MgTa2O6 (P42/mnm, #136), ε_[001] = -1.6%, uniaxial; PBE; harmonic average of the effective mass of holes over crystal directions: 1.956 m_0
PbCdTe2 (P3m1, #156); PET-OMat-S (machine-learned potential) (remark: without LO-TO splitting); highest Γ-point phonon frequency: 127 cm-1